Computed values

## triclinic Al2Ge5O13 (space group P-1)
r²SCAN+rVV10 results
calculated Eg: 3.3 eV

## monoclinic TaSn3Zr2LiO13 (space group P21)
DFT-HSE06 results
calculated direct band gap: 5.34 eV
calculated energy gap including spin-orbit interaction: 5.34 eV
mass density: 6.58 g cm⁻³
energy above the convex hull of competing phases: 65 meV/atom

## rhombohedral Ti12Li8B32Cl (space group R-3m)
DFT-r2SCAN results
mass density: 3.20 g cm⁻³
energy above the convex hull of competing phases: 10 meV/atom
E_coh: 5.96 eV atom⁻¹
DOS(EF): 0.12 per eV per atom

## orthorhombic platinum monosilicide (PtSi) (space group P212121)
DFT-r2SCAN results
net magnetization: 0.0 μB per atom

## Ba3(BO3)2 (space group R-3c)
DFT-r2SCAN results
mass density: 4.97 g cm⁻³
energy above the convex hull of competing phases: 7 meV/atom
E_coh: 6.25 eV atom⁻¹

## monoclinic Zn7Mg5O12 (space group Pm)
DD-r²SCANH with spin-orbit coupling results
DD-r²SCANH direct–fundamental gap difference Eg,dir − Eg: 0.00 eV

## cubic Co31Mn32 (space group Im-3m)
DFT-r2SCAN results
net magnetization: 2.0 μB per atom

## monoclinic Al2InCl7 (11-1) surface (space group C2)
DFT-r2SCAN results
surface energy σ: 0.0 J/m^2

## triclinic Ba3HgMn4S8O32 (111) surface (space group P1)
r²SCAN+U results
surface energy σ: 0.5 J/m^2

## monoclinic HfCaRb2O4 (space group P2/c)
DFT-r2SCAN results
mean atomic volume: 16 Å^3/atom

## cubic Mg26LiSe26I (331) surface (space group F-43m)
DFT-r2SCAN results
remark: may be polar
surface energy σ: 0.7 J/m^2

## rhombohedral BiKSe2 (space group R-3m)
r²SCAN+rVV10 results
net magnetization: 0.0 μB per atom

## monoclinic InMgAgSe3 (space group Cm)
r²SCAN+rVV10 results
modulus of rigidity: 13 GPa
E-modulus: 37 GPa

## orthorhombic TcTi11Pb12O35F (space group Fmm2)
HSEsol results
calculated Eg: 2.3 eV

## tetragonal TlBe4Cu4Ni (space group P4/nmm)
DFT-r2SCAN results
enthalpy of formation: -0.1 eV atom⁻¹

## trigonal InSb2Se3S3 (0001) surface (space group P-3m1)
r²SCAN+rVV10 results
surface energy σ: 0.1 J/m^2

## monoclinic MgY2GeO6 (space group P21/c)
DFT-r2SCAN results
net magnetization: 0.0 μB per atom

## Ca3(PO4)2 (space group P21/c), (001) surface
DFT-r2SCAN results
ionization potential: 7.3 eV

## Y2CoGe4 (space group Amm2)
DFT-r2SCAN results
mean atomic volume: 19 Å^3/atom

## triclinic PdAc6I10 (space group P-1)
r²SCAN+rVV10 results
mass density: 5.85 g cm⁻³
energy above the convex hull of competing phases: 50 meV/atom
E_coh: 3.95 eV atom⁻¹

## Ba2CaWO6 (space group Fm-3m)
DFT-HSE06 results
net magnetization: 0.0 μB per atom

## BiZr8Te15 (space group C2/m)
DFT-r2SCAN results
mean atomic volume: 32 Å^3/atom

## orthorhombic Zn3Li3Rb3TeS5 (space group Imm2), phosphorus on the sulfur site
the study of a defect (r²SCAN+rVV10, against HSE06's band edges, with one trapped carrier's self-interaction removed) results
mid-gap defect formation energy in the most favourable chemical-potential limit: 0.56 eV

## β-gallium monotelluride (0001) surface
DFT-r2SCAN results
surface energy σ: 0.0 J/m^2